Task: estimate the DFT-PBE result for a sheet of NbSe2 (in-plane strain: +1.5%, biaxial).
Answer: avg. NN distance r_NN 2.628 Å, vertical distance between the top and bottom atoms 3.323 Å, shortest Nb–neighbor distance in the first coordination shell 2.628 Å and distance from Nb to its farthest first-shell neighbor 2.628 Å

Task: estimate the DFT-PBEsol result for Co3PdSi8 (Cmmm) (on the lattice of Co3NiSi8).
Answer: avg. NN distance r_NN 2.264 Å and average nearest-neighbor distance at the 8-coordinate Pd site 2.405 Å

Task: estimate the PET-OMAD-S (machine-learned potential) result for Ti3NbC2Si2 (Pmm2) (biaxially strained by +1% in the (010) plane).
Answer: volume 13.7 A^3/atom

Task: estimate the DFT-PBE result for rhombohedral Al4C3 (biaxially strained by -1.6% in the (0001) plane).
Answer: directionally averaged hole effective mass (harmonic mean) 0.745 m0, strain energy 8.192 meV/atom and average of the two in-plane principal stresses (tension taken as positive) -7.233 GPa